According to r2SCAN+rVV10, the reaction Hf(NMe2)4 → C8H23HfN4* + H* (by C-H scission; Hf(NMe2)4 = tetrakis(dimethylamido)hafnium) at a full inhibitor layer of (dimethylamino)trimethylsilane (bound by SiMe3(NMe2) → SiC5H14N* + ½ H2; 1.9 per nm²), less one molecule per cell, on Ru(0001) (clean surface) (1.57 nm² periodic slab model) (remark: not checked against measurements; the inhibitors move aside, over an unknown barrier) has a reaction energy (from the separated reactants to the adsorbed products) of -3.51 eV.